According to PET-OMat-S (machine-learned potential), K₂ICl (#123) has an energy of mixing from KI and KCl in the Fm-3m structure of 47.62 meV/atom.